First-principles data

According to RPBE ΔSCF on r2SCAN+rVV10 geometries, a surface Pt atom (bonded to 9 Pt, and to Cl of the adsorbate; level with the adsorbate-free surface's top heavy atom; one of 4 alike) beside the adsorbed product of the step TaCl5 → TaCl4* + Cl* on pristine Pt(111) (adsorbed at an areal density of 0.94/nm²) (remark: its lab check passed, but had no case like this; the program warned about the relaxation's electronic state; the product may have lower forms) has a Pt 4f7/2 core-level binding energy relative to EF (calibrated against one experimental peak) of 70.97 eV and a ΔBE(Pt 4f7/2) vs. the substrate peak of -0.09 eV.